Calculated properties

HSE06 gives MnTi3 (Immm) (6 GPa) a density of states within about 0.2 eV of the Fermi level of 0.440 states/eV per atom and a mean Fermi velocity of 4.400 10⁵ m/s.
PBEsol predicts that Co2N (Pnnm) (under biaxial strain of +0.8% in the (001) plane) has a density of states within about 0.2 eV of the Fermi level of 0.877 states/eV per atom, an energy relative to the unstrained cell of 1.393 meV/atom and a mean in-plane stress, positive in tension of 3.145 GPa.
r2SCAN+rVV10 predicts that Pt2TiSe4Te2 (P-3m1) (uniaxial strain ∥ [11-20]: +1%) has a density of states within about 0.2 eV of the Fermi level of 0.299 states/eV per atom, a spin polarisation near the Fermi level of 65.83 % and a largest spin moment on one atom of 0.311 μB.
vdW-DF3-opt2 predicts that SnVZr (P4/nmm) (with the lattice vectors of ZrTiSn) has a density of states within about 0.2 eV of the Fermi level of 0.664 states/eV per atom.
LDA gives AuRhCuZn (F-43m) a density of states within about 0.2 eV of the Fermi level of 0.219 states/eV per atom and a mean Fermi velocity of 8.041 10⁵ m/s.
r²SCAN gives Zn5Cu4 (I4/mmm) a density of states within about 0.2 eV of the Fermi level of 0.204 states/eV per atom.
PBEsol gives CuInSb2 (Cmmm) a density of states within about 0.2 eV of the Fermi level of 0.453 states/eV per atom, a Drude plasma energy (mean over directions) of 6.817 eV and a resistivity times mean free path, ρλ (mean over directions) of 10.94 10⁻¹⁶ Ω m².
HSE06 predicts that Hf4C3N (Cmmm) has a density of states within about 0.2 eV of the Fermi level of 0.127 states/eV per atom.